Simulation summary

With RPBE//rev-vdW-DF2, we obtain for ZrF4 on aluminum-terminated D0₂₃-structured ZrAl3(110) (remark: the same calculation in rev-vdW-DF2 missed its lab check on binding energies) a harmonic free energy of adsorption at 10 Pa (200 °C) of 0.31 eV, a harmonic free energy of adsorption at 10 Pa (300 °C) of 0.59 eV and a harmonic free energy of adsorption at 10 Pa (400 °C) of 0.86 eV.